Formula	Space group	System	Method	Remark	Result
ScInN2	Pmmn, no. 59	-	PBEsol on HSE06 bands + SOC	-	hole mobility at 300 K (mean over directions) 144.6 cm²/(V s)
tetragonal PbTiO3	P4mm, no. 99	applied [100]–[001] shear of +3.6%	PBEsol on HSE06 bands + SOC	-	hole mobility at 300 K (mean over directions) 59.38 cm²/(V s)
MoSTe	R3m, no. 160	biaxially strained by -1% in the (0001) plane	PBEsol on HSE06 bands + SOC	-	hole mobility at 300 K (mean over directions) 105.4 cm²/(V s); hole mobility at 300 K (in the strained plane, on average) 131.0 cm²/(V s)
TaSe2H	R3m, no. 160	-	PBEsol on HSE06 bands + SOC	doubtful	hole mobility at 300 K (mean over directions) 131.7 cm²/(V s); hole mobility at 300 K (in the basal plane) 155.3 cm²/(V s); hole mobility at 300 K (along c) 84.46 cm²/(V s)
Ti2Pt2GeSi	P-4m2, no. 115	biaxially strained by -1.2% in the (001) plane	PBEsol on HSE06 bands + SOC	-	hole mobility at 300 K (mean over directions) 98.76 cm²/(V s); hole mobility at 300 K (in the strained plane, on average) 104.1 cm²/(V s); hole mobility at 300 K (normal to the strained plane) 88.02 cm²/(V s)
ScAlN2	R-3m, no. 166	-	PBEsol on HSE06 bands + SOC	doubtful	hole mobility at 300 K (mean over directions) 367.0 cm²/(V s); hole mobility at 300 K (in the basal plane) 217.6 cm²/(V s); hole mobility at 300 K (along c) 665.8 cm²/(V s); hole mobility at 300 K (in the strained plane, on average) 217.6 cm²/(V s); hole mobility at 300 K (normal to the strained plane) 665.8 cm²/(V s)
TiSi2C3	P3m1	at 20 GPa	PBEsol on HSE06 bands + SOC	-	hole mobility at 300 K (mean over directions) 263.2 cm²/(V s); hole mobility at 300 K (along c) 335.9 cm²/(V s)
Si2GeSn	Fmm2	at 1 GPa	PBEsol on HSE06 bands + SOC	-	hole mobility at 300 K (mean over directions) 2109 cm²/(V s)
TiPtSi	F-43m, no. 216	biaxially strained by +3% in the (110) plane	PBEsol on HSE06 bands + SOC	doubtful: the result may have an error that comes from the set-up or the analysis	hole mobility at 300 K (mean over directions) 139.6 cm²/(V s); hole mobility at 300 K (in the strained plane, on average) 85.98 cm²/(V s)
wurtzite BAs	P63mc	-1.5% uniaxial strain along [0001]	PBEsol on HSE06 bands + SOC	doubtful	hole mobility at 300 K (mean over directions) 5731 cm²/(V s); hole mobility at 300 K (along the stress) 3443 cm²/(V s); hole mobility at 300 K (across the stress, on average) 6875 cm²/(V s)
Sc2InAlN4	C2/m, no. 12	uniaxially strained by -1.6% along [100]	PBEsol on HSE06 bands + SOC	doubtful	hole mobility at 300 K (mean over directions) 80.96 cm²/(V s); hole mobility at 300 K (across the stress, on average) 37.45 cm²/(V s)
GaAlTeS	P3m1, no. 156	biaxially strained by -0.8% in the (0001) plane	PBEsol on HSE06 bands + SOC	doubtful	hole mobility at 300 K (mean over directions) 197.2 cm²/(V s); hole mobility at 300 K (in the strained plane, on average) 295.7 cm²/(V s); hole mobility at 300 K (normal to the strained plane) 0.380 cm²/(V s)